Calculated properties

TiGe [Pnma]; r2SCAN meta-GGA; Ti 3d partial density of states at the Fermi level per eV per Ti atom 0.38; Ge 4s partial density of states at the Fermi level per eV per Ge atom 0.003; Ge 4p partial density of states at the Fermi level per eV per Ge atom 0.034
V₂AuAl [P4/mmm]; r2SCAN meta-GGA; L* value 77; a* value -3; CIELAB yellow-blue coordinate b* -1; C* (CIELAB color) 3